InGaZnO4 with an amorphous structure, O atom (bonded to 1 In, 1 Ga and 2 Zn; 3.16 Å from the defect) at an O vacancy holding one H (charge -1; as H on metal; the missing O was bonded to 1 In and 2 Zn; nearest metals Zn at 1.9 Å, In at 2.2 Å, Zn at 2.4 Å, Ga at 3.0 Å and Zn at 3.5 Å) by r2SCAN (remark: such values missed their lab check; a learned potential made the glass; metals trap two of the electrons, and in HSE06 such forms are almost never as stable as charge +1) -> electric quadrupole coupling constant C_Q of the O-17 nucleus -2.66 MHz, η (EFG) 0.57